Computed values

| Crystal | Space group | System | Method | Result |
|---|---|---|---|---|
| AuAl | Pnma | (011) surface | r2SCAN | surface energy σ 1.03 J m⁻² |
| PbAl2O4 | Ama2 | - | HSE06 | calculated VBM–CBM gap 5.27 eV |
| AgSbO3 | C2/m | - | r2SCAN | modulus of rigidity 24 GPa; Young's modulus 67 GPa |
| Ti12O23 | C2/m | - | r2SCAN | heat of formation -3.31 eV/atom |